amorphous HfO2 bearing F, in a rearranged configuration, recoil ejection of F from the surface, momentum imparted along the outward normal to F lying 1.66 Å below the uppermost atom and held to the surface by 2 F-Hf bonds, 1.19 nm² surface cell at 0 K / r2SCAN (remark: a learned potential made the glass) / mean fluorine-hafnium bond length to the surface before the kick 2.09 Å / initial Bader charge of the F recoil atom -0.73 e / mean Bader charge on the bonded Hf neighbors before the kick 2.70 e